Calculated properties

According to r2SCAN+D3(BJ), niobium platinum telluride (NbPtTe$_4$) in P2/m, No. 10 has a mean bond length between the Te site and its 3 nearest neighbours of 2.755 Å.
According to r2SCAN, GeTe$_2$O$_6$ in P2$_1$/c, No. 14 has a mean bond length between the Te site and its 3 nearest neighbours of 1.890 Å.
At the PBEsol level, titanium molybdenum tin telluride (TiMo$_2$SnTe$_8$) in C2/m, No. 12 shows a mean bond length between the Te site and its 3 nearest neighbours of 2.784 Å.
At the r2SCAN+rVV10 level, niobium molybdenum telluride (NbMoTe$_4$) in Cm, No. 8 shows a mean bond length between the Te site and its 3 nearest neighbours of 2.759 Å.